formula & space group & system & theory & remark & result \\
\hline
rhombohedral Al$_2$As$_2$Ga$_3$P$_3$ & R3m, No. 160 & - & DFT-r2SCAN & - & hole mass (harmonic mean over directions) 0.242 m_e \\
orthorhombic AlRbS$_2$ & Immm, No. 71 & - & DFT-PBEsol & - & hole mass (harmonic mean over directions) 1.228 m_e; median energy of the optical transitions 6.902 eV \\
LiLuO2 & I41/amd & +1.5% biaxial strain in the (110) plane, other dimensions held & DFT-r2SCAN & - & hole mass (harmonic mean over directions) 1.043 m_e; energy relative to the unstrained cell 3.619 meV/atom; mean in-plane stress, positive in tension 3.927 GPa \\
SiO2 & P21/c & - & rev-vdW-DF2 & - & hole mass (harmonic mean over directions) 3.232 m_e \\
triclinic AuCdF$_5$ & P$\bar{1}$, No. 2 & - & MVS & doubtful & hole mass (harmonic mean over directions) 2.028 m_e \\
monoclinic C$_8$H$_{10}$N$_2$ & P2$_1$/c, No. 14 & - & r2SCAN+rVV10 & - & hole mass (harmonic mean over directions) 1.551 m_e \\
orthorhombic C$_2$H$_6$Cl$_5$TaTe & Cmc2$_1$, No. 36 & at 2 GPa & rVV10 & - & hole mass (harmonic mean over directions) 1.279 m_e \\
hexagonal ClHOSr & P6$_3$mc, No. 186 & - & DFT-r2SCAN & doubtful & hole mass (harmonic mean over directions) 4.573 m_e \\
RbLiTeBr4Cl2 & C2 & - & DFT-r2SCAN & doubtful & hole mass (harmonic mean over directions) 4.309 m_e \\
orthorhombic AgMgRbTe$_2$ & Cmme, No. 67 & - & DFT-r2SCAN & - & hole mass (harmonic mean over directions) 0.643 m_e \\
rhombohedral B$_4$CCl$_6$O & R3m, No. 160 & at 0.5 GPa & HSE06+D3 & doubtful & hole mass (harmonic mean over directions) 4.073 m_e \\
trigonal Mo$_2$S$_2$SeTe & P3m1, No. 156 & -3% biaxial strain in the (0001) plane & DFT (LDA) & - & hole mass (harmonic mean over directions) 1.622 m_e; energy relative to the unstrained cell 28.89 meV/atom; mean in-plane stress, positive in tension -8.412 GPa \\
rhombohedral FSiSr & R$\bar{3}$m, No. 166 & - & DFT-PBEsol & - & hole mass (harmonic mean over directions) 1.119 m_e; shear modulus (Hill average) 39.71 GPa; Young's modulus (Hill average) 98.84 GPa; Poisson's ratio (Hill average) 0.244; longitudinal speed of sound in a polycrystal 5.571 km/s \\
tetragonal GeIn$_4$P$_2$Te & I$\bar{4}$2m, No. 121 & - & LAK & - & hole mass (harmonic mean over directions) 0.139 m_e \\
C20H14S2 & P21/c & at 2 GPa & rVV10 & - & hole mass (harmonic mean over directions) 1.686 m_e \\
monoclinic O$_7$P$_2$Zn$_2$ & P2$_1$/c, No. 14 & - & MS1 & - & hole mass (harmonic mean over directions) 1.406 m_e \\
C16H8S3 & P212121 & - & rVV10 & doubtful: the cell isn't fully relaxed & hole mass (harmonic mean over directions) 4.216 m_e \\
trigonal Cd$_5$MgS$_2$Te$_4$ & P3m1, No. 156 & - & DFT-PBEsol & doubtful: the gap is so narrow that the bands may be inverted & hole mass (harmonic mean over directions) 0.196 m_e \\
Na2AgTlF6 & R3 & -2% biaxial strain in the (11-20) plane & DFT (LDA) & doubtful & hole mass (harmonic mean over directions) 9.033 m_e \\
trigonal La$_2$O$_6$U & P$\bar{3}$m1, No. 164 & - & DFT-PBEsol & - & hole mass (harmonic mean over directions) 1.610 m_e; shear modulus (Hill average) 53.65 GPa; Young's modulus (Hill average) 143.2 GPa; elastic constant C11 233.1 GPa; elastic constant C12 141.8 GPa \\
rhombohedral O$_6$ScY$_3$ & R3, No. 146 & -1.6% uniaxial strain along [0001] & r2SCAN+D3(BJ)-ATM & doubtful & hole mass (harmonic mean over directions) 2.466 m_e \\
tetragonal CsHI$_2$ & I4/mcm, No. 140 & - & DFT-r2SCAN & - & hole mass (harmonic mean over directions) 0.971 m_e \\
TlCdCrF6 & P312 & - & vdW-DF2 & - & hole mass (harmonic mean over directions) 3.324 m_e; largest spin moment on one atom 2.710 μB \\
trigonal Cs$_6$OSe$_2$ & P$\bar{3}$m1, No. 164 & at 1 GPa & DFT-PBEsol & doubtful & hole mass (harmonic mean over directions) 1.226 m_e \\
triclinic Cl$_{10}$H$_6$Pb$_4$Si$_4$ & P$\bar{1}$, No. 2 & at 3 GPa & rVV10 & doubtful & hole mass (harmonic mean over directions) 0.550 m_e \\
HfTiFe3P2 & R3m & - & DFT-r2SCAN & - & hole mass (harmonic mean over directions) 0.516 m_e; median energy of the optical transitions 2.797 eV \\
rhombohedral ClITeZr & R3m, No. 160 & - & r2SCAN+rVV10+SOC & - & hole mass (harmonic mean over directions) 0.778 m_e \\
triclinic Ag$_4$In$_4$S$_6$SeTe & P1, No. 1 & - & MS0 & - & hole mass (harmonic mean over directions) 0.310 m_e \\
orthorhombic Pb$_2$SSe$_2$Sn & Imm2, No. 44 & - & r2SCAN-L & doubtful: the gap is so narrow that the bands may be inverted & hole mass (harmonic mean over directions) 0.102 m_e \\
monoclinic C$_4$OS$_5$ & Pc, No. 7 & at 2 GPa & rVV10 & - & hole mass (harmonic mean over directions) 1.677 m_e \\
trigonal CdLi$_2$STe & P3m1, No. 156 & - & DFT-r2SCAN & - & hole mass (harmonic mean over directions) 0.380 m_e \\
tetragonal MgPb$_4$SSe$_4$ & I4/m, No. 87 & - & LDA (VWN) & - & hole mass (harmonic mean over directions) 0.201 m_e \\